Simulation summary

- Pb4CdSTe4 (space group R-3m): PET-OMAD-S (machine-learned potential) shear modulus (Hill average) 16.66 GPa, Young's modulus (Hill average) 44.46 GPa, elastic constant C11 64.34 GPa, elastic constant C12 31.06 GPa, elastic constant C13 38.35 GPa, elastic constant C33 58.39 GPa
- Al2 Ga1 In1 P3 Sb1 (space group Amm2): HSE shear modulus (Hill average) 42.09 GPa, Young's modulus (Hill average) 106.2 GPa, energy of mixing from In3GaP3Sb and Al3GaP3Sb in the Amm2 structure -10.16 meV/atom, Poisson's ratio (Hill average) 0.262, Vickers hardness (empirical estimate) 6.356 GPa, longitudinal speed of sound in a polycrystal 5.733 km/s
- Nb2 Ti1 V1 (space group F-43m): SevenNet-0 (machine-learned potential) shear modulus (Hill average) 14.57 GPa, Young's modulus (Hill average) 42.31 GPa, elastic constant C11 187.1 GPa, elastic constant C12 126.5 GPa, elastic constant C44 8.49 GPa, Poisson's ratio (Hill average) 0.452
- MnFe2Ni4Ga (space group Amm2): PET-OMat-S (machine-learned potential) shear modulus (Hill average) 77.02 GPa, Young's modulus (Hill average) 183.0 GPa, highest zone-centre vibration of the computed cell 284.0 cm⁻¹, Poisson's ratio (Hill average) 0.188, longitudinal speed of sound in a polycrystal 4.831 km/s, transverse speed of sound in a polycrystal 2.995 km/s
- Al1 Ga4 In1 Sb6 (space group Cm): GGA-PBEsol shear modulus (Hill average) 28.48 GPa, Young's modulus (Hill average) 71.93 GPa, Poisson's ratio (Hill average) 0.263, Vickers hardness (empirical estimate) 4.301 GPa, longitudinal speed of sound in a polycrystal 4.050 km/s
- Br2 Cu1 Li4 N1 (space group Immm): GGA-PBEsol shear modulus (Hill average) 20.11 GPa, Young's modulus (Hill average) 51.07 GPa, Poisson's ratio (Hill average) 0.270, longitudinal speed of sound in a polycrystal 4.422 km/s, transverse speed of sound in a polycrystal 2.482 km/s
- Co2 Cu1 Ni4 Pt3 (space group C2): EAM (force field) shear modulus (Hill average) 58.70 GPa, Young's modulus (Hill average) 160.1 GPa, highest zone-centre vibration of the computed cell 279.3 cm⁻¹, energy of mixing from CoNi2Cu2 and CoNi2Pt2 in the Imm2 structure -21.60 meV/atom, Poisson's ratio (Hill average) 0.364, longitudinal speed of sound in a polycrystal 4.420 km/s
- Ac2 Bi3 Li4 Rb2 Sb1 (space group Cm): HSE shear modulus (Hill average) 18.50 GPa, Young's modulus (Hill average) 43.90 GPa, energy of mixing from RbLi2AcBi2 and RbLi2AcSb2 in the P-3m1 structure 0.706 meV/atom, Poisson's ratio (Hill average) 0.186, longitudinal speed of sound in a polycrystal 2.868 km/s, transverse speed of sound in a polycrystal 1.780 km/s
- Ta2Nb3VGe4 (space group Amm2): PET-OMAD-S (machine-learned potential) shear modulus (Hill average) 73.22 GPa, Young's modulus (Hill average) 193.2 GPa, highest zone-centre vibration of the computed cell 297.9 cm⁻¹, energy of mixing from TaNb2Ge2 and TaV2Ge2 in the P4/mbm structure 10.35 meV/atom, Poisson's ratio (Hill average) 0.319, longitudinal speed of sound in a polycrystal 5.179 km/s
- Ba2 Mg1 P2 (space group Cmc2₁): PET-OMat-S (machine-learned potential) shear modulus (Hill average) 22.91 GPa, Young's modulus (Hill average) 56.79 GPa, Poisson's ratio (Hill average) 0.239, longitudinal speed of sound in a polycrystal 4.160 km/s, transverse speed of sound in a polycrystal 2.436 km/s, elastic Debye temperature 255.8 K
- Al3 Cd1 P2 Ti12 (space group P-6): PET-OMat-S (machine-learned potential) shear modulus (Hill average) 51.57 GPa, Young's modulus (Hill average) 135.0 GPa, highest zone-centre vibration of the computed cell 437.3 cm⁻¹, energy of mixing from Ti6Cd2P and Ti6Al2P in the P-62m structure 6.325 meV/atom, Poisson's ratio (Hill average) 0.309, longitudinal speed of sound in a polycrystal 6.370 km/s
- Ge3 S8 Si1 (space group I-42m): MACE-MPA-0+D3(BJ) (machine-learned potential) shear modulus (Hill average) 11.52 GPa, Young's modulus (Hill average) 29.12 GPa, highest zone-centre vibration of the computed cell 516.6 cm⁻¹, energy of mixing from GeS2 and SiS2 in the P42/nmc structure -4.073 meV/atom, Poisson's ratio (Hill average) 0.264
- Ga4 Ge1 Si1 Te2 (space group I-4): PET-OMat-S+D3(BJ) (machine-learned potential) shear modulus (Hill average) 28.19 GPa, Young's modulus (Hill average) 71.33 GPa, highest zone-centre vibration of the computed cell 382.9 cm⁻¹, energy of mixing from Ga2GeTe and Ga2SiTe in the I-42d structure 1.007 meV/atom, Poisson's ratio (Hill average) 0.265, longitudinal speed of sound in a polycrystal 4.185 km/s
- Ag1 Ca2 Y1 (space group P4mm): MACE-MPA-0 (machine-learned potential) shear modulus (Hill average) 15.53 GPa, Young's modulus (Hill average) 38.99 GPa, elastic constant C11 54.65 GPa, elastic constant C12 12.91 GPa, elastic constant C13 17.53 GPa, elastic constant C33 36.55 GPa
- Al2 As6 Ga6 N1 P1 (space group Amm2): PET-OMat-S (machine-learned potential) shear modulus (Hill average) 42.60 GPa, Young's modulus (Hill average) 106.2 GPa, highest zone-centre vibration of the computed cell 525.3 cm⁻¹, energy of mixing from Ga3AlPAs3 and Ga3AlNAs3 in the Pmm2 structure -5.177 meV/atom, Poisson's ratio (Hill average) 0.246, Vickers hardness (empirical estimate) 6.433 GPa
- FeCo5Ni12 (space group Cmmm): PET-OMat-S (machine-learned potential) shear modulus (Hill average) 96.15 GPa, Young's modulus (Hill average) 247.4 GPa, Poisson's ratio (Hill average) 0.287, longitudinal speed of sound in a polycrystal 5.980 km/s, transverse speed of sound in a polycrystal 3.270 km/s, elastic Debye temperature 490.8 K
- Cu3Au-type HfIr₃: HSE shear modulus (Hill average) 193.2 GPa, Young's modulus (Hill average) 479.4 GPa, Poisson's ratio (Hill average) 0.241, longitudinal speed of sound in a polycrystal 5.234 km/s, transverse speed of sound in a polycrystal 3.059 km/s, elastic Debye temperature 407.9 K
- La1 P1 S2 Y2 (space group P1): PET-MAD-S 1.6 (machine-learned potential) shear modulus (Hill average) 46.16 GPa, Young's modulus (Hill average) 115.6 GPa, highest zone-centre vibration of the computed cell 297.6 cm⁻¹, energy of mixing from Y3PS2 and La3PS2 in the C2/m structure 26.70 meV/atom, Poisson's ratio (Hill average) 0.252, longitudinal speed of sound in a polycrystal 5.336 km/s
- Be1 Cd1 Hg2 Te4 (space group I-4): MACE-MPA-0 (machine-learned potential) shear modulus (Hill average) 15.19 GPa, Young's modulus (Hill average) 40.22 GPa, highest zone-centre vibration of the computed cell 422.2 cm⁻¹, energy of mixing from BeCd3Te4 and BeHg3Te4 in the I-42m structure -0.530 meV/atom, Poisson's ratio (Hill average) 0.324, longitudinal speed of sound in a polycrystal 2.991 km/s
- Br1 Cd1 Cl3 Na2 (space group Amm2): PET-OMAD-S (machine-learned potential) shear modulus (Hill average) 9.27 GPa, Young's modulus (Hill average) 23.56 GPa, highest zone-centre vibration of the computed cell 206.4 cm⁻¹, energy of mixing from Na2CdBr4 and Na2CdCl4 in the Cmmm structure -4.373 meV/atom, Poisson's ratio (Hill average) 0.271, longitudinal speed of sound in a polycrystal 3.042 km/s
- Cs2 Mg1 Si1 (space group Cmcm): HSE shear modulus (Hill average) 5.16 GPa, Young's modulus (Hill average) 13.61 GPa, Poisson's ratio (Hill average) 0.318, longitudinal speed of sound in a polycrystal 2.494 km/s, transverse speed of sound in a polycrystal 1.289 km/s, elastic Debye temperature 123.1 K
- Hf3Ni2Ge3 (space group Cmcm): SevenNet-0 (machine-learned potential) shear modulus (Hill average) 33.86 GPa, Young's modulus (Hill average) 94.53 GPa, Poisson's ratio (Hill average) 0.396
- Ag1 La1 Mg1 Y1 (space group P4mm): SevenNet-0 (machine-learned potential) shear modulus (Hill average) 10.24 GPa, Young's modulus (Hill average) 28.42 GPa, elastic constant C11 53.25 GPa, elastic constant C12 38.13 GPa, elastic constant C13 38.66 GPa, elastic constant C33 45.72 GPa
- Ir1 Pt1 Sn4 (space group P4/mmm): PET-MAD-S 1.6 (machine-learned potential) shear modulus (Hill average) 32.33 GPa, Young's modulus (Hill average) 87.09 GPa, elastic constant C11 136.4 GPa, elastic constant C12 77.11 GPa, elastic constant C13 71.07 GPa, elastic constant C33 142.6 GPa